Computed values

| crystal | case | functional | remark | adsorption energy for molecular (undissociated) adsorption, negative if favorable [eV] |
|---|---|---|---|---|
| clean Ru(0001) | C6H6 adsorbed, 1.01 nm² cell | optB88-vdW//r²SCAN+rVV10 | not checked against measurements | -2.13 |